Computed values

When the complex formed by B replacing C and Ge replacing Si in 4H-SiC (space group P63mc) (4H polytype, charge +1, spin 1, on the hexagonal site of Si and the quasi-cubic site of C, about C1 symmetry, nucleus: C with 4 Si at 1.88 to 1.90 Å, 3.04 Å from the atom with the most spin) is calculated with HSE (remark: the ground state is unsure), the smallest-magnitude principal component of the carbon-13 HFC tensor is 0.98 MHz, the A(¹³C) principal value (second largest in magnitude) is 2.80 MHz, the largest-magnitude principal value of the ¹³C hyperfine tensor is 14.0 MHz and the core-polarization contribution to the ¹³C isotropic hyperfine coupling constant is -5.30 MHz. We ran HSE on the complex formed by substitutional Mg and substitutional Sn in cubic diamond (C) (charge +1, spin 1/2, about Cs symmetry, nucleus: C with 3 C at 1.49 to 1.61 Å, 1 Mg at 1.85 Å and 1 Sn at 2.31 Å, 3.09 Å from the atom with the most spin) and found that its smallest-magnitude principal component of the carbon-13 HFC tensor is -9.79 MHz, its A(¹³C) principal value (second largest in magnitude) is -10.3 MHz, its largest-magnitude principal value of the ¹³C hyperfine tensor is -14.9 MHz and its core-polarization contribution to the ¹³C isotropic hyperfine coupling constant is 1.61 MHz.